gas-phase reaction InCl2(NMe2) → InCl2 + NMe2; ωB97M-V//PBE0-D3(BJ) in PySCF (remark: not checked against measurements); bond dissociation enthalpy at 298 K: 229.5 kJ mol⁻¹
the gas-phase reaction GaBr2 → GaBr + Br; r2SCAN-D4//PBE0-D3(BJ) (remark: not checked against measurements); bond dissociation enthalpy at 298 K: 172.3 kJ mol⁻¹